rutile SnO2 in P42/mnm, Ni on Sn's site, charge -2, spin 1, about D2h symmetry, nucleus: Sn with 6 O at 2.01 to 2.09 Å, 3.68 Å from the atom with the most spin, mean of 4 alike / DD-PBE0 on HSE06 geometries (remark: the isotropic part lacks core polarization) / isotropic component of the tin-119 hyperfine tensor: -38.1 MHz / anisotropic ¹¹⁹Sn hyperfine coupling constant b (A∥ = a + 2b): -1.52 MHz